Formula & Case & Theory & Remark & σ_peak (O K-edge absorption, 1st of 2 peaks) [Mb] & O K-edge absorption cross section at the 2nd of 2 peaks [Mb] \\
\hline
amorphous mixed oxide of indium, gallium and zinc in the atomic proportions 1:4:1 & O atom (of a hydroxyl; neighbours Ga at 1.87 Å (which has 4 O), In at 2.24 Å (6 O), Zn at 2.49 Å (4 O); H at 0.973 Å; 0.97 Å from the defect) at interstitial H (charge +1; as a hydroxyl; nearest metals Ga at 2.3 Å, Ga at 2.6 Å, In at 2.7 Å, Zn at 3.0 Å and Ga at 3.2 Å), convolved with a 1 eV broadening function, energies calibrated on the observed peak of ZnO & r2SCAN with half a core hole & not checked against measurements; a learned potential made the glass & 1.20 & 1.32 \\